Simulation summary

[HSE06] Li5CSe2 (C2/m): calculated direct gap E_g^dir = 3.59 eV
[HSE06] ordered Cs0.5K0.5Sn (No. 15): calculated direct gap E_g^dir = 1.43 eV
[HSE06] NaPO3 (C2/c): calculated direct gap E_g^dir = 7.23 eV
[HSE06] K2CoO3 (No. 63): calculated direct gap E_g^dir = 3.13 eV, ρ_calc = 2.81 g/cc
[HSE06] LiCoGaH5 (No. 129): calculated direct gap E_g^dir = 0.12 eV
[HSE06] Na2Ca3Ta2O9 (No. 155): calculated direct gap E_g^dir = 5.36 eV
[HSE06] TlYZrS6 (No. 12): calculated direct gap E_g^dir = 2.06 eV
[r2SCAN+rVV10] Hg3TeBr6 (No. 1): calculated direct gap E_g^dir = 1.46 eV
[HSEsol] LiCd2GaS4 (I-4): calculated direct gap E_g^dir = 2.98 eV, ρ_calc = 4.09 g/cc, signed distance to the hull of all other phases (positive above) = 5 meV per atom
[r2SCAN+rVV10] Tl2SrCl4 (P4/mmm): calculated direct gap E_g^dir = 3.46 eV
[r2SCAN] half-Heusler ZrPdGe: calculated direct gap E_g^dir = 1.47 eV
[HSE06] Rb3BiF6 (No. 146): calculated direct gap E_g^dir = 6.28 eV